{"compound": "zinc-blende GaAs", "space_group": "F-43m", "system": "substitutional Au on the Ga site, charge -2", "method": "r²SCAN", "isotropic on-site force constant of Au [eV/Å²]": 6.1}
{"compound": "interstitial oxygen in amorphous indium gallium zinc oxide (In:Ga:Zn = 2:1:1)", "system": "at a site where it rests at charge 0 as a peroxide ion, with O bonded to In at 2.25 Å, In at 2.27 Å, In at 2.28 Å, and O bonded to In at 2.15 Å, In at 2.59 Å", "method": "HISS", "remark": "a learned potential made the glass; not checked against measurements, and a related check on crystals missed; a single hole may be bound too weakly; one site in one model; a lower form of another sort isn't counted", "(0/-1) acceptor level below the conduction band [eV]": 1.68, "(-1/-2) double acceptor level below the conduction band [eV]": 1.78, "(0/-1) acceptor level above the valence band [eV]": 1.71, "(-1/-2) double acceptor level above the valence band [eV]": 1.61}
{"compound": "hydroxylated monoclinic HfO2(-111) surface (2.3 terminal OH/nm², 2.3 bridging OH/nm²)", "system": "Cl atom (bonded to Ti; one of 2 alike) of intact adsorbed TiCl4, coverage 0.76 per nm²", "method": "r2SCAN ΔSCF on r2SCAN+rVV10 geometries", "remark": "not checked against measurements; a bond of the surface opens", "ΔEB(Cl 2p3/2) relative to Ti-bonded Cl in TiCl4 gas [eV]": -2.33, "Cl 2p3/2 initial-state shift vs. Ti-bound Cl in TiCl4(g) [eV]": -1.09, "electronic relaxation part of the chlorine 2p3/2 XPS shift, referenced to Cl attached to Ti in TiCl4 vapour [eV]": -1.24}
{"compound": "bare Cu(111) surface", "system": "ordered monolayer of the amine C18H39N (R-NH2 → RNH2*, R = octadecyl), 5.21 molecules per nm², 2 per cell", "method": "r2SCAN+rVV10 on rev-vdW-DF2 geometries", "remark": "this kind of calculation missed its lab check; such changes were mostly too negative", "change in work function after coating (Δφ) [eV]": -3.06}
{"compound": "bare rutile SnO2(110)", "system": "reaction Sn* + TiCl4(g) → [1 Ti in Sn's place]* + SnCl4(g) at a top Sn atom (originally bonded to 5 O), 1.29 nm² cell", "method": "r2SCAN+rVV10", "remark": "not checked against measurements; sensitive to the slab's thickness", "conversion-step reaction energy (negative = exothermic) [eV]": -0.59}
{"compound": "180-degree domain wall lying in (010) in ferroelectric Pca21 ZrO2", "system": "with the tetragonal pattern reversed and the polar layers in register, which is locally Pbca, at -2% biaxial strain across the polar axis", "method": "GGA-PBEsol", "remark": "not checked against measurements", "σDW [mJ/m²]": -51.2, "barrier to translate the whole wall by one step with each O remaining in its original cation tetrahedron [mJ/m²]": 358.8, "polarization jump across the domain wall, O kept within its cation tetrahedron [μC/cm²]": 122.0}
{"compound": "Ni3Si", "space_group": "Pm-3m", "system": "Si on Ni's site", "method": "PBEsol + dilute-defect thermodynamics", "remark": "not checked against measurements; uses lower magnetic states in which it wasn't relaxed", "apparent activation energy of defect formation at 300 °C in the perfectly stoichiometric compound [eV]": 1.18, "apparent defect formation energy at 300 °C, 0.2 at.% excess Ni [eV]": 2.37, "apparent defect formation energy at 300 °C, 0.2 at.% excess Si [eV]": 0.00}
{"compound": "ScF3(100) at its fivefold site", "system": "reaction Sc* + 3 F* + SiI4(g) → Sc vacancy + ScF2I(g) + SiFI3(g) at a top Sc atom (originally bonded to 5 F), 1.62 nm² cell", "method": "r2SCAN+rVV10", "remark": "this method missed its lab check on which materials etch; the vacancy's form may be peculiar to r2SCAN+rVV10", "overall energy of reaction per atom etched [eV]": 5.00}
{"compound": "In in place of one Al atom 2.2 Å below the Al/Rh-terminated RhAl(110) surface", "method": "rev-vdW-DF2", "signed vertical distance of In above the clean slab's top atoms [Å]": -2.15, "In displacement from the ideal lattice site [Å]": 0.03, "nearest-neighbor In–Rh distance [Å]": 2.60, "nearest-neighbor In–Al distance [Å]": 3.01, "atoms-in-molecules (AIM) charge of indium [e]": 0.60, "maximal displacement magnitude among host atoms [Å]": 0.13}
{"compound": "monoclinic P21/c HfO2 with 18.8% cation-site La doping and 4.69% of O sites vacant for charge compensation", "system": "stress-free, one quasi-random Hf26La6O61 cell", "method": "LDA", "remark": "not checked against measurements", "average high-frequency dielectric constant ε∞": 4.87}
{"compound": "Ru(0001) surface with a monolayer of hydrogen adsorbed at fcc hollow sites", "system": "N atom (in NH; bonded to H, and to 3 Ru of the surface) of reacted atomic N (turned into NH (with H from the slab, on Ru)), coverage 0.99 per nm²", "method": "RPBE ΔSCF on r2SCAN+rVV10 geometries", "remark": "other products may be lower", "Fermi-referenced N 1s XPS binding energy calibrated to a single measured peak [eV]": 397.56}
{"compound": "tetragonal P4mm PbTiO3(001) slab between two TiN(001) contacts held at the same potential", "system": "16 cation planes thick, ending in TiO2 below and PbO above, rock-salt TiN strained to fit the film, abrupt single-domain model, polarized away from the top interface", "method": "LDA on r2SCAN+rVV10 geometries", "remark": "the same calculation in HSE06 missed its lab check; the electrode is strained by up to 8.1%; sensitive to the k-mesh; carriers spilled into the film in r2SCAN+rVV10, so barriers and fields reflect a pinned band edge, not the interface", "EC − EF at the interface that the polarisation points away from [eV]": -0.12, "n-type SBH (polarization into the interface) [eV]": -0.36, "φBp at the interface where P points from the electrode into the film [eV]": 1.71, "hole barrier Φh at the interface with positive bound polarization charge [eV]": 1.95}